Simulation summary

| Formula | Space group | Method | Bulk elastic modulus [GPa] |
|---|---|---|---|
| Ba3SbAs | P21/c | r²SCAN+rVV10 | 28 |
| Ca2La7 | P-31m | DFT (r2SCAN) | 22 |
| Mg5AgIn | P4/mmm | DFT (r2SCAN) | 46 |
| BaCuAl2 | Cmcm | DFT (r2SCAN) | 50 |
| HfV6Ge6 | P6/mmm | DFT (r2SCAN) | 164 |
| Y2Zr3Ni2 | C2/m | DFT (r2SCAN) | 77 |
| Hf3Ir2Sn3 | P-62m | DFT (r2SCAN) | 148 |
| LiNi2P2 | I4/mmm | DFT (r2SCAN) | 132 |